First-principles data

At the r2SCAN level, an O atom (bonded to 1 In, 1 Ga and 1 Zn; 3.53 Å from the defect) at an O vacancy holding one H (charge -1; as H on metal; the missing O was bonded to 1 In and 3 Zn; nearest metals In at 1.4 Å, Zn at 2.2 Å, Zn at 2.4 Å, Zn at 3.0 Å and In at 3.2 Å) in InGaZnO4 in the amorphous phase (remark: not checked against measurements; a learned potential made the glass; metals trap two of the electrons, and in HSE06 such forms are almost never as stable as charge +1; includes a lasting rearrangement of the glass; without the cell's charged background, about 0.2 eV higher per unit of positive charge; with the core hole its sign may differ) shows an initial-state O 1s core-level binding energy shift relative to the O average in the defect-free film of 0.03 eV and an initial-state chemical shift of the O 1s XPS binding energy from the same atom's defect-free value of 0.02 eV.